At the HSE06 hybrid DFT level, the point defect Se_O in bixbyite In2O3 (Ia-3) (spin magnetic moments of 1 and 0 μB in charge states +1 and 0, respectively) (remark: one charge is never the lowest (negative U); such barriers missed their lab check, and real ones can be far lower) shows a ΔE_b for electron capture, q = +1 (classical, from potential energy curves along the configuration coordinate) of 0.00 eV and a Marcus barrier for conduction-band electron capture by the +1 charge state of 0.01 eV.

According to r2SCAN meta-GGA, H_i in a-In-Ga-Mg-O (In:Ga:Mg = 1:1:1) (Q = +1, μ_3-hydroxo, r(M–O) = 1.87, 2.05, 2.39 Å for M = Ga, Mg, In, shortest r(H···O′) = 1.73 Å) (remark: a learned potential made the glass; this method's wavenumbers just missed their lab check) has a ν_O-H (harmonic) of 3207 cm-1, a d(O–H) of 0.990 Å and a Bader charge of H of 0.59 e.